{"compound": "Zn7Rh2", "space_group": "P-31m", "method": "PBEsol", "lowest optical phonon at the zone centre (negative if imaginary) [cm⁻¹]": 77.14, "resistivity from phonons at 300 K (in the basal plane) [μΩ cm]": 23.95, "resistivity from phonons at 300 K (along c) [μΩ cm]": 20.26, "electron-phonon coupling constant λ": 0.624, "electrons' mean free path at 300 K [nm]": 5.078}